Rb$_8$I$_5$Br$_3$ in #166 | r2SCAN+rVV10 | Bader partial charge averaged over Rb sites 0.83 e | Bader partial charge averaged over I sites -0.82 e | Bader partial charge averaged over Br sites -0.85 e
Sr$_6$AsP$_3$ in #14 | r2SCAN+rVV10 | V$_{zz}$(As) 6.75 ×10²¹ V/m² | asymmetry parameter η of the As EFG tensor 0.66 | As quadrupolar coupling constant C$_Q$ (absolute value) 50.8 MHz | highest-frequency As NQR line 27.2 MHz
Pd2Cu5Au5 in C2/m | r2SCAN | interband imaginary permittivity ε″ at 0.5 eV 81 | interband imaginary permittivity ε″ at 0.75 eV 41 | interband imaginary permittivity ε″ at 1 eV 19 | interband imaginary permittivity ε″ at 1.25 eV 15 | interband imaginary permittivity ε″ at 1.5 eV 14 | interband imaginary permittivity ε″ at 2 eV 12
intermetallic Sc$_2$Ir$_3$Al in #65 | r2SCAN | bulk elastic modulus 200 GPa
Li$_3$Cr$_2$C$_2$O$_{14}$P$_2$ in #1 | r2SCAN+U | electron DOS effective mass 5.1 mₑ | effective conduction band density of states (300 K) 2.9e+20 cm^-3 | energy offset of the next same-spin conduction band 2.69 eV | energy separation to the opposite-spin conduction band minimum 2.91 eV | hole effective mass 12 mₑ | m*$_{DOS}$,h 7.1 mₑ
strontium palladium gold antimonide (Sr$_2$Pd$_4$AuSb$_3$) in #115 | r2SCAN | Re(ε) at 633 nm -5.6 | absorptive part ε$_2$ of the complex permittivity for 633 nm light 13
C$_{13}$H$_{28}$N$_2$O$_{13}$ in #1 | r2SCAN+rVV10 | N 2p orbital occupancy per atom 4.0 | occupied N 2p band centre relative to the VBM -4.82 eV
UNaI$_4$Cl$_2$ in #5 | r2SCAN+U | electron effective mass along a 6.5 mₑ